First-principles data

## Ca2LaIr in Cmcm, no. 63
r²SCAN+rVV10 results
spectral reflectance R(λ) at 450 nm: 44 %
spectral reflectance R(λ) at 550 nm: 48 %
spectral reflectance R(λ) at 633 nm: 51 %
spectral reflectance R(λ) at 650 nm: 52 %

## ZrPd3Au4 in Immm, no. 71
r²SCAN results
spectral reflectance R(λ) at 450 nm: 61 %
spectral reflectance R(λ) at 550 nm: 65 %
spectral reflectance R(λ) at 633 nm: 59 %
spectral reflectance R(λ) at 650 nm: 58 %

## Ba2LaB18 in P4/mmm, no. 123
r²SCAN results
spectral reflectance R(λ) at 450 nm: 29 %
spectral reflectance R(λ) at 550 nm: 28 %
spectral reflectance R(λ) at 633 nm: 23 %
spectral reflectance R(λ) at 650 nm: 21 %

## Y2ZrZn in P4/mmm, no. 123
r²SCAN results
spectral reflectance R(λ) at 450 nm: 51 %
spectral reflectance R(λ) at 550 nm: 51 %
spectral reflectance R(λ) at 633 nm: 51 %
spectral reflectance R(λ) at 650 nm: 52 %

## LaPdGa11 in C2/m, no. 12
r²SCAN results
spectral reflectance R(λ) at 450 nm: 76 %
spectral reflectance R(λ) at 550 nm: 76 %
spectral reflectance R(λ) at 633 nm: 78 %
spectral reflectance R(λ) at 650 nm: 78 %

## VNiRhZn in P4mm, no. 99
r²SCAN results
spectral reflectance R(λ) at 450 nm: 50 %
spectral reflectance R(λ) at 550 nm: 54 %
spectral reflectance R(λ) at 633 nm: 57 %
spectral reflectance R(λ) at 650 nm: 57 %

## Ti5C4N in Immm
r²SCAN results
spectral reflectance R(λ) at 450 nm: 45 %
spectral reflectance R(λ) at 550 nm: 44 %
spectral reflectance R(λ) at 633 nm: 44 %
spectral reflectance R(λ) at 650 nm: 43 %

## In4As3Se in I-42m, no. 121
r²SCAN+rVV10 results
spectral reflectance R(λ) at 450 nm: 35 %
spectral reflectance R(λ) at 550 nm: 29 %
spectral reflectance R(λ) at 633 nm: 22 %
spectral reflectance R(λ) at 650 nm: 21 %

## PdIr3Se8 in C2/m, no. 12
r²SCAN+rVV10 results
spectral reflectance R(λ) at 450 nm: 39 %
spectral reflectance R(λ) at 550 nm: 43 %
spectral reflectance R(λ) at 633 nm: 46 %
spectral reflectance R(λ) at 650 nm: 47 %

## Ru2Pt in I4/mmm
r²SCAN results
spectral reflectance R(λ) at 450 nm: 73 %
spectral reflectance R(λ) at 550 nm: 78 %
spectral reflectance R(λ) at 633 nm: 79 %
spectral reflectance R(λ) at 650 nm: 79 %

## Nb14ZnSn in P4/mmm, no. 123
r²SCAN results
spectral reflectance R(λ) at 450 nm: 54 %
spectral reflectance R(λ) at 550 nm: 61 %
spectral reflectance R(λ) at 633 nm: 65 %
spectral reflectance R(λ) at 650 nm: 65 %

## Mg4PdZn in I422
r²SCAN results
spectral reflectance R(λ) at 450 nm: 77 %
spectral reflectance R(λ) at 550 nm: 82 %
spectral reflectance R(λ) at 633 nm: 83 %
spectral reflectance R(λ) at 650 nm: 83 %

## Ba3MgTe2O9 in P-3m1, no. 164
r²SCAN results
spectral reflectance R(λ) at 450 nm: 10 %
spectral reflectance R(λ) at 550 nm: 7 %
spectral reflectance R(λ) at 633 nm: 11 %
spectral reflectance R(λ) at 650 nm: 15 %

## MgNi5As3 in Cmcm, no. 63
r²SCAN results
spectral reflectance R(λ) at 450 nm: 45 %
spectral reflectance R(λ) at 550 nm: 52 %
spectral reflectance R(λ) at 633 nm: 59 %
spectral reflectance R(λ) at 650 nm: 59 %

## Ag2CuIn in I-4m2
r²SCAN results
spectral reflectance R(λ) at 450 nm: 59 %
spectral reflectance R(λ) at 550 nm: 64 %
spectral reflectance R(λ) at 633 nm: 74 %
spectral reflectance R(λ) at 650 nm: 76 %

## TbNiIn2 in Cmcm, no. 63
r²SCAN results
spectral reflectance R(λ) at 450 nm: 46 %
spectral reflectance R(λ) at 550 nm: 52 %
spectral reflectance R(λ) at 633 nm: 53 %
spectral reflectance R(λ) at 650 nm: 54 %

## La4AgSiN in Cmcm, no. 63
r²SCAN results
spectral reflectance R(λ) at 450 nm: 43 %
spectral reflectance R(λ) at 550 nm: 45 %
spectral reflectance R(λ) at 633 nm: 49 %
spectral reflectance R(λ) at 650 nm: 51 %

## CaCuGa6 in P4/mmm, no. 123
r²SCAN results
spectral reflectance R(λ) at 450 nm: 62 %
spectral reflectance R(λ) at 550 nm: 63 %
spectral reflectance R(λ) at 633 nm: 60 %
spectral reflectance R(λ) at 650 nm: 60 %

## AgZn6Ga8 in R-3, no. 148
r²SCAN results
spectral reflectance R(λ) at 450 nm: 83 %
spectral reflectance R(λ) at 550 nm: 82 %
spectral reflectance R(λ) at 633 nm: 81 %
spectral reflectance R(λ) at 650 nm: 81 %

## Ca3Ag4Au4 in Immm, no. 71
r²SCAN results
spectral reflectance R(λ) at 450 nm: 62 %
spectral reflectance R(λ) at 550 nm: 67 %
spectral reflectance R(λ) at 633 nm: 71 %
spectral reflectance R(λ) at 650 nm: 71 %

## Hf3Mo2Ga3 in P6_3/mcm, no. 193
r²SCAN results
spectral reflectance R(λ) at 450 nm: 52 %
spectral reflectance R(λ) at 550 nm: 53 %
spectral reflectance R(λ) at 633 nm: 55 %
spectral reflectance R(λ) at 650 nm: 55 %

## Au4GaSn5 in Immm, no. 71
r²SCAN results
spectral reflectance R(λ) at 450 nm: 68 %
spectral reflectance R(λ) at 550 nm: 72 %
spectral reflectance R(λ) at 633 nm: 76 %
spectral reflectance R(λ) at 650 nm: 77 %

## Sr2ZnSn2 in C2/m
r²SCAN results
spectral reflectance R(λ) at 450 nm: 57 %
spectral reflectance R(λ) at 550 nm: 53 %
spectral reflectance R(λ) at 633 nm: 50 %
spectral reflectance R(λ) at 650 nm: 50 %

## ZrIrZn2 in Pmmn, no. 59
r²SCAN results
spectral reflectance R(λ) at 450 nm: 55 %
spectral reflectance R(λ) at 550 nm: 55 %
spectral reflectance R(λ) at 633 nm: 51 %
spectral reflectance R(λ) at 650 nm: 51 %

## Nb2Cu2GeSi in P4mm
r²SCAN results
spectral reflectance R(λ) at 450 nm: 52 %
spectral reflectance R(λ) at 550 nm: 49 %
spectral reflectance R(λ) at 633 nm: 53 %
spectral reflectance R(λ) at 650 nm: 53 %

## Mg2Ru5AlP2 in P4/mbm
r²SCAN results
spectral reflectance R(λ) at 450 nm: 39 %
spectral reflectance R(λ) at 550 nm: 44 %
spectral reflectance R(λ) at 633 nm: 41 %
spectral reflectance R(λ) at 650 nm: 40 %

## CuAmOTe in P4/nmm
r²SCAN results
spectral reflectance R(λ) at 450 nm: 32 %
spectral reflectance R(λ) at 550 nm: 25 %
spectral reflectance R(λ) at 633 nm: 20 %
spectral reflectance R(λ) at 650 nm: 19 %

## La2Pd3Ag6 in P-62m, no. 189
r²SCAN results
spectral reflectance R(λ) at 450 nm: 48 %
spectral reflectance R(λ) at 550 nm: 46 %
spectral reflectance R(λ) at 633 nm: 55 %
spectral reflectance R(λ) at 650 nm: 55 %

## AgMnO3 in Cmmm, no. 65
r²SCAN+U results
spectral reflectance R(λ) at 450 nm: 32 %
spectral reflectance R(λ) at 550 nm: 33 %
spectral reflectance R(λ) at 633 nm: 34 %
spectral reflectance R(λ) at 650 nm: 36 %

## RbCd4As3 in R-3m, no. 166
r²SCAN+rVV10 results
spectral reflectance R(λ) at 450 nm: 40 %
spectral reflectance R(λ) at 550 nm: 31 %
spectral reflectance R(λ) at 633 nm: 34 %
spectral reflectance R(λ) at 650 nm: 35 %

## Sc2ZrPt9 in P4/mmm, no. 123
r²SCAN results
spectral reflectance R(λ) at 450 nm: 62 %
spectral reflectance R(λ) at 550 nm: 58 %
spectral reflectance R(λ) at 633 nm: 58 %
spectral reflectance R(λ) at 650 nm: 57 %

## Co2RuGa4 in I4/mmm, no. 139
r²SCAN results
spectral reflectance R(λ) at 450 nm: 38 %
spectral reflectance R(λ) at 550 nm: 57 %
spectral reflectance R(λ) at 633 nm: 61 %
spectral reflectance R(λ) at 650 nm: 61 %